We ran r2SCAN+rVV10 on a C atom (in C3H10N, which has no bond to the surface; bonded to 3 H and N) of reacted HNEtMe (turned into C3H10N (with H from the slab, with no bond to the surface)) on hydroxylated α-cristobalite SiO2(101) (single silanols, 4.9 OH/nm²) (coverage 0.61 × 10¹⁴ cm⁻²) (remark: other products may be lower) and found that its bond distance R(C–H) is 1.09 Å, its bond distance R(C–N) is 1.47 Å and its height above the topmost non-hydrogen atom of the adsorbate-free surface is 2.6 Å. We ran r2SCAN on O at the Σ9 (114)[1-10] symmetric tilt grain boundary in bcc W (one solute atom per 0.85 nm²) (remark: not checked against measurements) and found that its free-surface segregation energy, ΔE_seg^FS, relative to interstitial solute in bulk W, for the lowest-energy site on either fracture surface (negative = segregation favored) is -5.18 eV. When a Zn atom (bonded to 5 O at 1.94 to 2.24 Å) in amorphous InGaZnO4 (cooled at 270 K/ps) (defect-free, quenched sample 3) is calculated with HSE06 on r2SCAN geometries (remark: such values missed their lab check; a learned potential made the glass), the electric quadrupole interaction constant C_Q(⁶⁷Zn) is 24.0 MHz. We ran r2SCAN+rVV10 on (Mg, Zr)-codoped wurtzite AlN (12.5% and 12.5% of cation sites, respectively) with the dopants ordered into continuous columns parallel to c (σ = 0, Al36Mg6Zr6N48 supercell) and found that its mean Born effective charge of aluminum at right angles to the c axis is 2.59 e, its mean BEC of Al along c is 2.68 e, its mean Born effective charge of zirconium at right angles to the c axis is 3.77 e, its mean BEC of Zr along c is 4.31 e, its mean Born effective charge of magnesium at right angles to the c axis is 1.86 e and its mean BEC of Mg along c is 2.18 e. We ran r2SCAN ΔSCF on r2SCAN+rVV10 geometries on a C atom (bonded to 3 H and O) of intact adsorbed MeOH on bare GaAs (110) substrate (coverage 0.74 × 10¹⁴ cm⁻²) (remark: its lab check passed, but had no case like this; less sure, as electrons probably drifted into a level that the hole pulls down) and found that its C 1s BE (vs. E_vac of the adsorbate-free surface, one-point calibration to experiment) is 291.97 eV. We ran optB88-vdW//rev-vdW-DF2 on surface-bound CH2CHCCH on (001)-oriented, Mo/N-terminated beta-phase Mo2N (remark: the same calculation in rev-vdW-DF2 missed its lab check; the program warned about an electronic state) and found that its adsorption energy (negative values indicate binding) is -3.50 eV and its formation energy with CH4(g) and H2(g) as reference states is 3.30 eV. When scission of chemisorbed SiF2I2 into adsorbed SiF2I and adsorbed I on CsCl-type RuSi(110) with Ru/Si termination is calculated with RPBE//rev-vdW-DF2 (remark: not checked against measurements; an adsorbed state has a lower form, perhaps behind a barrier), the ΔE of reaction with adsorbates at infinite separation is -1.75 eV. When SnCl4 adsorbed on H-passivated Si(100)-2×1 with each dimer atom bonded to one H (1.18 nm² surface unit cell) is calculated with transition-state theory on r2SCAN+rVV10 (remark: not checked against measurements), the log10 of the first-order rate constant for molecular desorption in s⁻¹ at 150 °C is 12.8. We ran r2SCAN on HSE06 geometries on a Ge_Si center in beta-Si3N4 in P6_3/m (charge -1, spin 1/2, about Cs symmetry, nucleus: Si with 4 N at 1.65 to 1.74 Å, 3.03 Å from the atom with the most spin, mean of 2 alike) (remark: this charge is never the stable one) and found that its site spin magnetisation (Voronoi-cell integration) is 0.031 electrons. When an isolated Rh adatom on Rh(111) with in-surface Cr at a concentration of 1/4 ML is calculated with PBEsol (remark: the same calculation in r2SCAN+rVV10 missed its lab check on metal adatoms; the added element's arrangement is assumed), the E_ad, free-atom reference (negative for exothermic adsorption) is -5.725 eV. When corundum-type Ga2O3 is calculated with r2SCAN + 3- and 4-phonon and isotope scattering (remark: not checked against measurements), the mean phonon relaxation rate 1/τ (T = 300 K, f = 1.5 THz) is 38 ns⁻¹, the mean phonon relaxation rate 1/τ (T = 300 K, f = 2 THz) is 71 ns⁻¹, the mean phonon relaxation rate 1/τ (T = 300 K, f = 3 THz) is 180 ns⁻¹, the mean phonon relaxation rate 1/τ (T = 300 K, f = 4 THz) is 370 ns⁻¹, the mean phonon relaxation rate 1/τ (T = 300 K, f = 6 THz) is 420 ns⁻¹ and the mean phonon relaxation rate 1/τ (T = 300 K, f = 8 THz) is 850 ns⁻¹. When the ionizing electron–InBr3(C2H4) collision in the gas phase that yields the InBr3 cation, a neutral C2H4 fragment and 2 free electrons is calculated with r2SCAN-D4//ωB97X-D3(BJ) (remark: not checked against measurements), the thermochemical threshold E_th(0 K) is 10.53 eV. We ran r2SCAN on an In atom (with a share of the trapped electrons; neighbours O at 2.17, 2.19, 2.22 and 2.28 Å; nearest metal In at 2.80 Å; 1.95 Å from the defect) at an O vacancy (charge 0; the missing O was bonded to 3 In; nearest metals In at 1.7 Å, In at 2.0 Å, In at 2.6 Å, Zn at 3.3 Å and In at 3.6 Å) in amorphous In-Ga-Zn-O (In:Ga:Zn = 3:1:1) (remark: a learned potential made the glass) and found that its increase in s-electron count within the atomic sphere relative to the same atom without the defect is 0.11. We ran r2SCAN+rVV10 on the reaction MoCl5 → MoCl4* + Cl* at a full inhibitor layer of benzaldehyde (bound by benzaldehyde → C7H5O* + ½ H2; 2.0 per nm²) on bare Mo(110) (1.54 nm² cell) (remark: not checked against measurements; other bonds change too; the inhibitors move aside, over an unknown barrier) and found that its ΔE_r for forming the adsorbed products from the non-interacting reactants is -5.48 eV. We ran CCSD(T)//PBE0-D3(BJ) on the gas-phase reaction SiMe3(NEt2) + NH3 → SiMe2(NH2)(NEt2) + CH4 and found that its ΔH(298 K) of reaction is -67.2 kJ/mol. When the H-transfer step from adsorbed CH3C(CH3)OH to the Co(0001) surface, CH3C(CH3)OH* → CH3C(CH2)OH* + H* is calculated with harmonic transition-state theory on r2SCAN+rVV10//rev-vdW-DF2 (remark: the same calculation in rev-vdW-DF2 missed its lab check on barriers), the log10 k_fwd (s⁻¹) at 200 °C is 10.2, the log10 k_fwd (s⁻¹) at 300 °C is 10.6, the log10 k_fwd (s⁻¹) at 400 °C is 11.0 and the log10(k_rev/s⁻¹) at 300 °C, per site at unit coverages is 3.8. When the reaction H2S(g) → S(surface) + H2(g) on Cu(111) + 9.1 S/nm² (adsorbed on the bare surface) (surface unit cell of 0.66 nm²) is calculated with RPBE//r2SCAN+rVV10 (remark: r2SCAN+rVV10 missed its lab check; a rebuilt layer, which a real surface needn't reach), the mean ΔE_rxn from zero up to this coverage is -0.41 eV. We ran ωB97X-D3(BJ) on gaseous MnS2 (name: manganese disulfide) and found that its Hirshfeld partial charge on manganese is 0.43 e, its per-atom S Hirshfeld charge is -0.22 e, its Hirshfeld spin population on the Mn atom is 4.50 and its Hirshfeld spin population per S atom is -0.75. When a single Ir adatom at an A-type step on Ir(111) with Si in every other edge site is calculated with transition-state theory on PBEsol with r2SCAN+rVV10's prefactor (remark: the same calculation in r2SCAN+rVV10 missed its lab check on barriers; the added element's arrangement is assumed; the prefactor is assumed, and may be tenfold off), the hopping rate per path for step descent at 25 °C is 2.8e+09 s⁻¹, the hopping rate per path for step descent at 100 °C is 1.1e+10 s⁻¹, the hopping rate per path for step descent at 250 °C is 5.7e+10 s⁻¹ and the hopping rate per path for step descent at 400 °C is 1.4e+11 s⁻¹. We ran PBEsol (partly with r2SCAN force constants) + T-matrix and Boltzmann transport on a P_Mg center in MgO in Fm-3m (q = +1, defect density 1×10²⁰ cm⁻³, without phonon-carrier scattering) (remark: the same calculation in r2SCAN missed its lab check on dopants that give free carriers; the defect's scattering is probably a little low) and found that its lattice thermal conductivity (LTC) at T = 200 K is 61.1 W/mK, its lattice thermal conductivity (LTC) at T = 400 K is 31.3 W/mK and its lattice thermal conductivity (LTC) at T = 600 K is 20.8 W/mK. We ran r2SCAN on P42/nmc tetragonal HfO2:(Y,F), Y on 12.5% of cation sites, F on 6.25% of anion sites (zero external stress, random alloy modelled by one Hf28Y4O60F4 SQS) (remark: not checked against measurements; the tetragonal cell is distorted, and is tetragonal only on average) and found that its short lattice constant of the pseudocubic cell is 5.104 Å, its pseudocubic lattice parameter b_pc, with a_pc ≤ b_pc ≤ c_pc is 5.121 Å and its pseudocubic long-axis length is 5.254 Å. We ran r2SCAN on hcp Ru (21-31) twin boundary, Cu segregant (most open Ru substitutional site, solute coverage 1/0.93 nm⁻²) (remark: this method missed its lab check) and found that its E_seg relative to a substitutional site in bulk Ru (negative if bound) is -0.37 eV. We ran r2SCAN on rhombohedral InGaZnO4 (R3m) with Ge substituting for 25% of the Zn (3.1×10²¹ dopants per cm³) (gallium and zinc occupying different crystal layers, neutral dopant superlattice, r2SCAN cell parameters of the undoped host, SOC excluded) (remark: the same calculation in HSE06 missed its lab check) and found that its Burstein–Moss shift of the undoped host at the same electron concentration in the rigid-band approximation is 2.686 eV, its optical effective mass for the same electron doping modeled by a rigid Fermi-level shift in the undoped host is 0.797 mₑ and its unscreened plasma energy of the undoped host in the rigid-band approximation at the same electron concentration is 3.26 eV. We ran r2SCAN on a free-standing 1.1 nm thick (100) film of CoSi in P213 (20 atomic layers, both faces Co/Si-terminated and cut 0.87 Å above the next Co/Si layer, 300 K, current along the more conductive in-plane <100> axis, by projection on atomic spheres) (remark: magnetic here, unlike the bulk, perhaps spuriously; functionals differ widely on its moments) and found that its ballistic conductance projected onto layer 7 from the top (Si), normalised to the total is 0.7 %, its ballistic conductance projected onto layer 8 from the top (Co), normalised to the total is 6.7 %, its ballistic conductance projected onto layer 9 from the top (Co), normalised to the total is 7.2 %, its ballistic conductance projected onto layer 10 from the top (Si), normalised to the total is 0.3 %, its ballistic conductance projected onto layer 11 from the top (Si), normalised to the total is 0.5 % and its ballistic conductance projected onto layer 12 from the top (Co), normalised to the total is 7.7 %. We ran PBEsol ΔSCF on HSE06 geometries on an In atom (bonded to 5 O at 2.08 to 2.25 Å; 2.5 Å from the defect's centre; 0.7 Å into the bixbyite In2O3 from the interface) at an O vacancy with added 2 F (charge 0; 0.8 Å into the amorphous Al2O3 from the interface) in a stack of amorphous Al2O3 on bixbyite In2O3(001) (remark: atoms' shifts narrowly missed their lab check; one small model of the interface; includes a wider rearrangement of the stack) and found that its In 3d core-level shift relative to the same atom in the defect-free structure is 0.33 eV, its In 3d ΔBE, initial-state part (with defect minus without, same atom) is 0.32 eV and its In 3d chemical shift due to final-state effects, relative to the same atom in the defect-free system is 0.01 eV. We ran r2SCAN+rVV10 on monoclinic (P21/c) HfO2 where Sc occupies 12.5% of the cation sites and F occupies 6.25% of the anion sites (zero external stress, random alloy modelled by one Hf28Sc4O60F4 SQS) and found that its mean Z* of Sc is 3.91 e, its mean Z* of Hf is 5.08 e, its mean Z* of O is -2.53 e and its mean Z* of F is -1.51 e. We ran r2SCAN+rVV10 on polar orthorhombic (Pca21) HfO2 with Sr on 3.12% of the cation sites and compensating vacancies on 1.56% of the O sites ((001) film at -2% biaxial strain, one quasi-random Hf31SrO63 cell) (remark: not checked against measurements) and found that its computed electronic band gap (counting any defect levels) is 4.26 eV. When the tetragonal P42/nmc phase of ZrO2 with Gd (6.25% of cation sites) and Ga (6.25% of cation sites), charge-balanced by vacancies on 3.12% of the O sublattice (zero external stress, random alloy modelled by one Zr28Gd2Ga2O62 SQS) is calculated with HSE06 (remark: the same calculation in r2SCAN+rVV10 missed its lab check), the average low-frequency dielectric constant at constant strain is 31.6, the smallest principal static relative permittivity, strain-clamped is 28.8, the intermediate principal static dielectric constant (strain-clamped) is 29.9 and the largest principal static dielectric constant at fixed strain is 36.1. When dissociative electron capture by Al(O2CH) in the gas phase to form Al⁻ and O2CH is calculated with B2GP-PLYP-D3(BJ)//ωB97X-D3(BJ) (remark: not checked against measurements), the thermochemical threshold E_th(0 K) is 5.19 eV. When the etch step (*GeH)(*Si)2SiH + HF(g) → (*Si)2SiHF + *GeH2 (HF breaking the Si-Ge dimer bond) on (2×1)-reconstructed Si0.5Ge0.5(100) surface with each dimer atom terminated by one hydrogen atom (initial d(Si–H) = 1.49 Å, d(Si–Si) = 2.35 and 2.36 Å, d(Si–Ge) = 2.46 Å at the reacting Si, 2.46 Å bond cleaved, 1.22 nm² supercell) is calculated with transition-state theory on r2SCAN+rVV10 (remark: this method missed its lab check on barriers; one random arrangement of the alloy), the log10 of the elementary-step rate per free surface site in s⁻¹ from the gas at p = 1 Torr and T = 25 °C is -16.6, the log10 of the elementary-step rate per free surface site in s⁻¹ from the gas at p = 1 Torr and T = 250 °C is -8.0, the log10 of the elementary-step rate per free surface site in s⁻¹ from the gas at p = 1 Torr and T = 600 °C is -3.3, the log₁₀ of the surface reaction rate constant k (s⁻¹) from the adsorbed state at 25 °C is -10.6 and the log₁₀ of the surface reaction rate constant k (s⁻¹) from the adsorbed state at 250 °C is -0.9. When polar orthorhombic (Pca21) ZrO2 with La on 6.25% of the cation sites and compensating vacancies on 1.56% of the O sites, with the dopants filling adjacent cation planes in turn, normal to the polar phase's b axis (stress-free, Zr30La2O63 cell, lowest unconstrained path found for polarization reversal in 32 formula units) is calculated with r2SCAN+rVV10, the volume per cation at the transition state is 34.71 Å^3 and the computed electronic band gap (at the transition state) is 4.14 eV. We ran PBE0-D3(BJ)/SMD//B3LYP-D4 on the aqueous reaction Si(OH)3-NHSiH3 + HF2⁻ (Si–N scission, SiN_x cluster model) (extra explicit waters: 3, etchant: 1 M, mechanism: associative) (remark: this method missed its lab check) and found that its free energy of the pre-reaction complex with respect to the isolated reactants at 25 °C is 6.8 kJ/mol, its Gibbs free energy of the first transition state (Si-F bond formation and H transfer) relative to the separated reactants at 25 °C is 49.2 kJ/mol, its ΔG(INT1, adduct) at 25 °C relative to separated reactants is 32.4 kJ/mol, its Gibbs energy ΔG at 25 °C of transition state 2 (2 hydrogen transfers) referenced to infinitely separated reactants is 54.3 kJ/mol, its Gibbs energy ΔG of the 2nd intermediate (addition complex) relative to the infinitely separated reactants at 25 °C is 2.5 kJ/mol and its ΔG(TS3, Si–N cleavage) vs. separated reactants at 25 °C is 12.3 kJ/mol.